Computed values

CdHg<sub>2</sub>S<sub>3</sub> (010) surface (Imm2), d<sub>slab</sub> = 12.4 Å | GGA-PBEsol | ionisation energy: 5.76 eV
PdP2S6 (C2), sheet, 2 layers | HSE06+D3 | electron affinity: 5.28 eV
Pt<sub>3</sub>Ag<sub>4</sub> (R3), Pt<sub>Ag</sub><sup>0</sup> center (site 1 of 2), calculated in a cell of 28 atoms | r²SCAN | mean radial shift ⟨Δr⟩ of the defect's first neighbours (negative if inward): -0.012 angstrom | largest displacement magnitude among host-lattice atoms: 0.041 angstrom
CaPtGa (11-20) surface (P-6m2), d<sub>slab</sub> = 6.4 Å | r²SCAN | average nearest-neighbor distance: 2.627 angstrom | slab thickness between the outermost nuclei: 4.303 angstrom | shortest interatomic contact: 2.384 angstrom